DFT results

Task: estimate the r²SCAN+D3(BJ)-ATM result for ordered AlP₀.₄As₀.₆ [I4̄m2] (under biaxial strain of +2% in the (110) plane, other dimensions fixed).
Answer: mean electronic relative permittivity 7.973 and long-wavelength refractive index (mean over directions) 2.824

Q: What does BLYP give for BrH₂I₃Na₂ [Fmm2]?
A: The mean electronic relative permittivity is 3.768 and the long-wavelength refractive index (mean over directions) is 1.941.

Q: What does DFT-PBEsol give for K2In2Si3GeO12 [P1]?
A: The mean electronic relative permittivity is 3.257 and the long-wavelength refractive index (mean over directions) is 1.805.

Task: estimate the DFT-PBEsol result for KGaAsH [P3m1] (remark: doubtful).
Answer: mean electronic relative permittivity 8.365 and long-wavelength refractive index (mean over directions) 2.892

Q: What does DFT-PBEsol give for CuGaMg₂Se₄ [I4̄2m] (remark: doubtful)?
A: The mean electronic relative permittivity is 7.349, the mean lattice thermal conductivity at 300 K is 6.069 W/(m K), the lattice thermal conductivity across the c axis at 300 K is 6.392 W/(m K), the lattice thermal conductivity along the c axis at 300 K is 5.424 W/(m K), the mean lattice thermal conductivity at 300 K with a single isotope of each element is 6.199 W/(m K) and the long-wavelength refractive index (mean over directions) is 2.711.

Task: estimate the r²SCAN+D3(BJ)-ATM result for AgNaRb₂Se₄Ti [C222].
Answer: mean electronic relative permittivity 4.254 and long-wavelength refractive index (mean over directions) 2.062

Q: What does DFT-PBEsol give for F₅InSn [Immm] (-1.5% biaxial strain parallel to (001))?
A: The mean electronic relative permittivity is 2.908 and the long-wavelength refractive index (mean over directions) is 1.705.

Q: What does DFT-PBEsol give for LaO₆Sr₂Ta [C2/m]?
A: The mean electronic relative permittivity is 4.493 and the long-wavelength refractive index (mean over directions) is 2.120.

Q: What does DFT-PBEsol give for Br₅Rb₂STa [I4mm] (in the unit cell of Cs₂TaSBr₅)?
A: The mean electronic relative permittivity is 3.709, the long-wavelength refractive index (mean over directions) is 1.926 and the birefringence (extraordinary less ordinary index) is -0.011.

Q: What does r²SCAN+D3(BJ) give for GeO₄Ti [I4̄m2] (-2.4% biaxial strain parallel to (110))?
A: The mean electronic relative permittivity is 4.843 and the long-wavelength refractive index (mean over directions) is 2.201.

Q: What does r²SCAN+D3(BJ)-ATM give for InGa2AlP4 [R3m]?
A: The mean electronic relative permittivity is 8.904 and the long-wavelength refractive index (mean over directions) is 2.984.

Task: estimate the DFT (r2SCAN) result for RbCuS [I4/mmm] (started as I-4m2).
Answer: mean electronic relative permittivity 3.288, long-wavelength refractive index (mean over directions) 1.813 and birefringence (extraordinary less ordinary index) -0.215

Q: What does DFT (LDA) give for SrCO3 [R3m] (+1% uniaxial strain along [1-100])?
A: The mean electronic relative permittivity is 2.898 and the long-wavelength refractive index (mean over directions) is 1.702.
In experiments on unstrained SrCO3 (aragonite type, Pnma), the refractive index is 1.62 (average over the principal directions).

Task: estimate the DFT-PBEsol result for Cd₃PbSe₂Te₂ [Amm2] (remark: doubtful).
Answer: mean electronic relative permittivity 10.24, mean lattice thermal conductivity at 300 K 0.984 W/(m K), mean lattice thermal conductivity at 300 K with a single isotope of each element 0.987 W/(m K) and long-wavelength refractive index (mean over directions) 3.201

Q: What does DFT (r2SCAN) give for Ga2AlBP4 [R3m] (remark: doubtful)?
A: The mean electronic relative permittivity is 9.082 and the long-wavelength refractive index (mean over directions) is 3.014.

Task: estimate the HLE16 result for BaF₅Sc [P4/mmm].
Answer: mean electronic relative permittivity 2.610, long-wavelength refractive index (mean over directions) 1.615 and birefringence (extraordinary less ordinary index) -0.083

Task: estimate the DFT-PBEsol result for ilmenite-type MgO₃Sn.
Answer: mean electronic relative permittivity 3.934 and long-wavelength refractive index (mean over directions) 1.984

Q: What does DFT (LDA) give for AsClSr₂ [R3̄m] (under biaxial strain of +3% in the (0001) plane, other dimensions fixed) (remark: doubtful)?
A: The mean electronic relative permittivity is 6.186 and the long-wavelength refractive index (mean over directions) is 2.487.

Task: estimate the SOGGA result for FeSeS [Pmn21] (remark: doubtful).
Answer: mean electronic relative permittivity 22.80 and long-wavelength refractive index (mean over directions) 4.775

Q: What does DFT (r2SCAN) give for HfO₈PbZr₂ [I4̄2m]?
A: The mean electronic relative permittivity is 5.408, the long-wavelength refractive index (mean over directions) is 2.325 and the birefringence (extraordinary less ordinary index) is -0.153.

Task: estimate the r²SCAN+D3(BJ) result for Cl₆LiRbSn [P312] (at 4 GPa).
Answer: mean electronic relative permittivity 2.925, long-wavelength refractive index (mean over directions) 1.710 and birefringence (extraordinary less ordinary index) -0.044

Task: estimate the DFT-PBEsol result for Hf2Pt2AlSb [I-42d] (remark: doubtful).
Answer: mean electronic relative permittivity 16.62, mean lattice thermal conductivity at 300 K 14.33 W/(m K), lattice thermal conductivity across the c axis at 300 K 14.64 W/(m K), lattice thermal conductivity along the c axis at 300 K 13.71 W/(m K), mean lattice thermal conductivity at 300 K with a single isotope of each element 14.45 W/(m K) and long-wavelength refractive index (mean over directions) 4.077

Task: estimate the AK13 result for O₄Pb₃ [Pbam] (+1.5% biaxial strain parallel to (100)).
Answer: mean electronic relative permittivity 5.362 and long-wavelength refractive index (mean over directions) 2.316
Experiment gives unstrained O4Pb3 (P42/mbc) a refractive index of 2.5.

Task: estimate the HLE16 result for SrCaCdTeO6 [Cm].
Answer: mean electronic relative permittivity 3.507 and long-wavelength refractive index (mean over directions) 1.873